Calculated properties

[r2SCAN+rVV10] bilayer of GaSe-type Ga2SSe (S-Ga-Ga-Se from the bottom) on SnS2 in AbC CaaC stacking, stacking order: bottom → top, anions: uppercase, in-plane lattices: strained to match (remark: not checked against measurements): energy relative to AbC AbbA stacking = 70.13 meV per unit cell, interlayer distance between facing atomic planes = 3.804 Å, electrostatic potential difference (vacuum above minus vacuum below) = 230.8 mV